{"formula": "C2 Mo1 W1", "sg": "Pmm2, no. 25", "case": "+0.8% uniaxial strain along [010]", "xc": "DFT (r2SCAN)", "D(E) averaged from about 0.2 eV below to about 0.2 eV above EF [states/eV per atom]": 0.173, "mean carrier speed at the Fermi energy [10⁵ m/s]": 4.947, "E_strain [meV per atom]": 1.175, "applied uniaxial stress (σ > 0 for tension) [GPa]": 4.608}